{"formula": "CaYGa4", "sg": "P6/mmm", "xc": "DFT (r2SCAN)", "partial DOS of Ca 3d states at E_F per eV and Ca atom": 0.21, "partial DOS of Y 4d states at E_F per eV and Y atom": 0.46, "partial DOS of Ga 4s states at E_F per eV and Ga atom": 0.005, "partial DOS of Ga 4p states at E_F per eV and Ga atom": 0.18}
{"formula": "Hf3N2", "sg": "P-3m1", "xc": "DFT (r2SCAN)", "partial DOS of Hf 5d states at E_F per eV and Hf atom": 0.71, "partial DOS of N 2p states at E_F per eV and N atom": 0.094}
{"formula": "ThAl", "sg": "Cmcm", "xc": "DFT (r2SCAN)", "partial DOS of Th 6d states at E_F per eV and Th atom": 0.79, "partial DOS of Th 5f states at E_F per eV and Th atom": 0.15, "partial DOS of Al 3p states at E_F per eV and Al atom": 0.20}
{"formula": "Hf4PS5", "sg": "C2/m", "xc": "DFT (r2SCAN)", "partial DOS of Hf 5d states at E_F per eV and Hf atom": 0.59, "partial DOS of P 3p states at E_F per eV and P atom": 0.043, "partial DOS of S 3p states at E_F per eV and S atom": 0.12}
{"formula": "RbAuPuTe3", "sg": "Cmcm", "xc": "r²SCAN+rVV10", "partial DOS of Au 5d states at E_F per eV and Au atom": 0.037, "partial DOS of Pu 6d states at E_F per eV and Pu atom": 0.023, "partial DOS of Pu 5f states at E_F per eV and Pu atom": 1.37, "partial DOS of Te 5s states at E_F per eV and Te atom": 0.001, "partial DOS of Te 5p states at E_F per eV and Te atom": 0.064}
{"formula": "Nb2VGe6", "sg": "C222", "xc": "DFT (r2SCAN)", "partial DOS of Nb 4d states at E_F per eV and Nb atom": 0.68, "partial DOS of V 3d states at E_F per eV and V atom": 1.10, "partial DOS of Ge 4s states at E_F per eV and Ge atom": 0.021, "partial DOS of Ge 4p states at E_F per eV and Ge atom": 0.11}
{"formula": "La3IrIn3Ge2", "sg": "P-62m", "xc": "DFT (r2SCAN)", "partial DOS of La 5d states at E_F per eV and La atom": 0.46, "partial DOS of La 4f states at E_F per eV and La atom": 0.047, "partial DOS of Ir 5d states at E_F per eV and Ir atom": 0.14, "partial DOS of In 5s states at E_F per eV and In atom": 0.009, "partial DOS of In 5p states at E_F per eV and In atom": 0.12, "partial DOS of Ge 4s states at E_F per eV and Ge atom": 0.012}
{"formula": "Mg6Zn2Ga", "sg": "Immm", "xc": "DFT (r2SCAN)", "partial DOS of Zn 3d states at E_F per eV and Zn atom": 0.006, "partial DOS of Ga 4s states at E_F per eV and Ga atom": 0.064, "partial DOS of Ga 4p states at E_F per eV and Ga atom": 0.43}